First-principles data

optB86b-vdW run on bilayer of GaSe-type Ga2SSe (Se-Ga-Ga-S from the bottom) on GaSe in AbbA AbbA stacking, sites lettered from the bottom, anions in capitals, strained to a common lattice (remark: not checked against measurements) finished: ΔV (top vacuum − bottom vacuum) = -264.1 mV
HSE06-D3(BJ) on r²SCAN+rVV10 geometries run on bilayer of GaSe-type GaInS2 (S-Ga-In-S from the bottom) on SnS2 in AbC AccA stacking, sites lettered from the bottom, anions in capitals, strained to a common lattice (remark: not checked against measurements) finished: ΔV (top vacuum − bottom vacuum) = -429.1 mV
rev-vdW-DF2 run on a bilayer of PtSSe (S-Pt-Se from the bottom) in AbC CaB stacking, sites lettered from the bottom, anions in capitals (remark: not checked against measurements) finished: ΔV (top vacuum − bottom vacuum) = 1287.1 mV
rev-vdW-DF2 run on two-layer ZrSSe on PtSe2 heterostructure in the AbC CaB stacking, with S-Zr-Se sequence from the bottom in the top layer, sites lettered from the bottom, anions in capitals, strained to a common lattice (remark: not checked against measurements) finished: ΔV (top vacuum − bottom vacuum) = -178.3 mV
HSE06-D3(BJ) on r²SCAN+rVV10 geometries run on MoGe2N4/MoGe2N4 bilayer at 0° twist in AbBcBbA BcCaCcB registry, sites lettered from the bottom, anions in capitals (remark: not checked against measurements) finished: ΔV (top vacuum − bottom vacuum) = 120.7 mV
HSE06-D3(BJ) on r²SCAN+rVV10 geometries run on bilayer of MoSiGeN4 (N-Ge-N-Mo-N-Si-N from the bottom) on WSi2N4 midway between AbBcBbA BaAcAaB and AbBcBbA CbBaBbC stacking, sites lettered from the bottom, anions in capitals, strained to a common lattice (remark: not checked against measurements) finished: ΔV (top vacuum − bottom vacuum) = 596.5 mV
r²SCAN+rVV10 run on 180°-rotated ZnCl2 homobilayer of CdI2 type in the AbC AcB stacking, sites lettered from the bottom, anions in capitals (remark: not checked against measurements) finished: ΔV (top vacuum − bottom vacuum) = -2.5 mV, ΔV (electrostatic potential averaged over atomic sites, top layer − bottom layer) = -1.8 mV, transferred electron density Δn (bottom layer → top layer) = -0.02 ×10¹² cm⁻²
HSE06-D3(BJ) on r²SCAN+rVV10 geometries run on two-layer SnSSe on SnS2 heterostructure in the AbC AcB stacking, with S-Sn-Se sequence from the bottom in the top layer, sites lettered from the bottom, anions in capitals, strained to a common lattice (remark: not checked against measurements) finished: ΔV (top vacuum − bottom vacuum) = 326.2 mV
HSE06-D3(BJ) on r²SCAN+rVV10 geometries run on BP atop S-W-Se (bottom to top) WSSe, AbA Ac stacking, sites lettered from the bottom, anions in capitals, strained to a common lattice (remark: not checked against measurements) finished: ΔV (top vacuum − bottom vacuum) = 791.3 mV
HSE06-D3(BJ) on r²SCAN+rVV10 geometries run on a bilayer of GaSe-type GaInS2 (S-Ga-In-S from the bottom) on HfSe2 in AbC CbbC stacking, sites lettered from the bottom, anions in capitals, strained to a common lattice (remark: not checked against measurements) finished: ΔV (top vacuum − bottom vacuum) = -311.1 mV
rev-vdW-DF2 run on a bilayer of GaSe-type Ga2SSe (Se-Ga-Ga-S from the bottom) on GaS in AbbA BaaB stacking, sites lettered from the bottom, anions in capitals, strained to a common lattice (remark: not checked against measurements) finished: ΔV (top vacuum − bottom vacuum) = -236.5 mV, interlayer shear mode of rigid layers = 14.0 cm⁻¹, wavenumber of the rigid-layer breathing mode = 28.8 cm⁻¹
optB86b-vdW run on SnSSe on GaSe with the Se plane at the interface (Se-Sn-S upward), AbbA AcB stacking, sites lettered from the bottom, anions in capitals, strained to a common lattice (remark: not checked against measurements) finished: ΔV (top vacuum − bottom vacuum) = -386.7 mV
HSE06-D3(BJ) on r²SCAN+rVV10 geometries run on antiparallel bilayer of CdI2-type ZnBr2 on SnS2 in AbC CbA stacking, sites lettered from the bottom, anions in capitals, strained to a common lattice (remark: not checked against measurements) finished: ΔV (top vacuum − bottom vacuum) = 10.9 mV
HSE06-D3(BJ) on r²SCAN+rVV10 geometries run on bilayer of H-MoSTe (S-Mo-Te from the bottom) in AbA BcB stacking, sites lettered from the bottom, anions in capitals (remark: not checked against measurements; rough, as the gap is nearly or fully closed) finished: ΔV (top vacuum − bottom vacuum) = 2920.4 mV
HSE06-D3(BJ) on r²SCAN+rVV10 geometries run on bilayer of ZrSSe (S-Zr-Se from the bottom) in AbC AbC stacking, sites lettered from the bottom, anions in capitals (remark: not checked against measurements) finished: ΔV (top vacuum − bottom vacuum) = -96.1 mV
optB86b-vdW run on single-layer HfSe2 capped with an oppositely oriented CdCl2 monolayer in the AbC AcB arrangement, sites lettered from the bottom, anions in capitals, strained to a common lattice (remark: not checked against measurements) finished: ΔV (top vacuum − bottom vacuum) = 59.8 mV, interlayer shear mode of rigid layers = 14.8 cm⁻¹, wavenumber of the rigid-layer breathing mode = 29.6 cm⁻¹
rev-vdW-DF2 run on a bilayer of HfSSe (S-Hf-Se from the bottom) on HfSe2 midway between AbC AcB and AbC BaC stacking, sites lettered from the bottom, anions in capitals, strained to a common lattice (remark: not checked against measurements) finished: ΔV (top vacuum − bottom vacuum) = -24.7 mV
optB86b-vdW run on a bilayer of HfSSe (Se-Hf-S from the bottom) on GaSe in AbbA AbC stacking, sites lettered from the bottom, anions in capitals, strained to a common lattice (remark: not checked against measurements) finished: ΔV (top vacuum − bottom vacuum) = -73.3 mV
rev-vdW-DF2 run on two-layer PtSSe on HfS2 heterostructure in the AbC CaB stacking, with S-Pt-Se sequence from the bottom in the top layer, sites lettered from the bottom, anions in capitals, strained to a common lattice (remark: not checked against measurements) finished: ΔV (top vacuum − bottom vacuum) = 776.5 mV
rev-vdW-DF2 run on a bilayer of PtSSe (Se-Pt-S from the bottom) on PtSe2 in AbC BaC stacking, sites lettered from the bottom, anions in capitals, strained to a common lattice (remark: not checked against measurements) finished: ΔV (top vacuum − bottom vacuum) = -775.6 mV, interlayer shear mode of rigid layers = 18.6 cm⁻¹, wavenumber of the rigid-layer breathing mode = 27.2 cm⁻¹
rev-vdW-DF2 run on bilayer of BiTeBr (Br-Bi-Te from the bottom) on BiTeBr (Te-Bi-Br from the bottom) in AbC AcB stacking, sites lettered from the bottom, anions in capitals (remark: not checked against measurements) finished: ΔV (top vacuum − bottom vacuum) = -9.0 mV, interlayer shear mode of rigid layers = 12.0 cm⁻¹, wavenumber of the rigid-layer breathing mode = 21.4 cm⁻¹, ΔV (electrostatic potential averaged over atomic sites, top layer − bottom layer) = -10.5 mV
optB86b-vdW run on a parallel bilayer of GaSe-type AlSe on HfSe2 in AbC CaaC stacking, sites lettered from the bottom, anions in capitals, strained to a common lattice (remark: not checked against measurements) finished: ΔV (top vacuum − bottom vacuum) = 125.2 mV
HSE06-D3(BJ) on r²SCAN+rVV10 geometries run on Janus MoSSe homobilayer with atomic sequence Se-Mo-S-S-Mo-Se and stacking sequence AbA BcB from bottom to top, at +2% biaxial strain, sites lettered from the bottom, anions in capitals (remark: not checked against measurements) finished: ΔV (top vacuum − bottom vacuum) = -64.4 mV
rev-vdW-DF2 run on bilayer of GaSe-type Ga2SSe (S-Ga-Ga-Se from the bottom) on ZrS2 in AbC AccA stacking, sites lettered from the bottom, anions in capitals, strained to a common lattice (remark: not checked against measurements) finished: ΔV (top vacuum − bottom vacuum) = 288.9 mV, interlayer shear mode of rigid layers = 17.1 cm⁻¹, wavenumber of the rigid-layer breathing mode = 34.9 cm⁻¹